DFT results

Pd (110) deposited on Sr2Nb2O7 (010) by r²SCAN+rVV10 (remark: this method failed a lab check: work of separation) => separation work 1.25 J m-2
InSb (110) deposited on TiCoSb (110) by r²SCAN+rVV10 => separation work 1.44 J m-2, closest atomic contact across the interface 2.42 Å, potential step due to the interface dipole 0.0314 eV
Ta2O5 (111) deposited on BaGeF6 (10-10) by r²SCAN+rVV10 => separation work 0.728 J m-2, closest atomic contact across the interface 2.26 Å, potential step due to the interface dipole 0.719 eV
Ti (0001) deposited on PdAs2 (111), coincidence cell 2 by r²SCAN+rVV10 => separation work 3.92 J m-2, closest atomic contact across the interface 2.47 Å, ΔΦ (Ti relative to PdAs2) 0.312 eV
Er2O2Se (01-11) deposited on RbI (100) by r²SCAN+rVV10 => separation work 0.285 J m-2, closest atomic contact across the interface 3.34 Å, potential step due to the interface dipole 0.525 eV
RuS2 (100) deposited on NiO (100) by r²SCAN+rVV10 => separation work 1.02 J m-2, closest atomic contact across the interface 2.36 Å, potential step due to the interface dipole -0.0502 eV
RbNdSe2 (10-14) deposited on BaAgSb (10-12), coincidence cell 3 by r²SCAN+rVV10 => separation work 0.670 J m-2, closest atomic contact across the interface 2.82 Å, potential step due to the interface dipole -0.841 eV
MgGeAs2 (110) deposited on K2PtCl6 (100) by r²SCAN+rVV10 => separation work 0.237 J m-2, closest atomic contact across the interface 2.48 Å, potential step due to the interface dipole 1.32 eV
AlInN2 (100) [wurtzite (11-20)] deposited on La2Si2O7 (001) by r²SCAN+rVV10 => separation work 1.98 J m-2, closest atomic contact across the interface 1.72 Å, potential step due to the interface dipole 1.12 eV
F-43m SiC(111)A on P42/nmc HfO2(101), fit 3 by r²SCAN+rVV10 => separation work 2.41 J m-2, closest atomic contact across the interface 1.71 Å
PdCoO2 (01-15) deposited on tetragonal BaTiO3 (100), coincidence cell 2 by r²SCAN+rVV10 (remark: this method failed a lab check: work of separation) => separation work 1.64 J m-2
Pmc21 AlGaN2(010) [wurtzite (10-10)] on Pnma SrIn2O4(101), fit 2 by r²SCAN+rVV10 => separation work 1.55 J m-2, closest atomic contact across the interface 1.90 Å, potential step due to the interface dipole 1.02 eV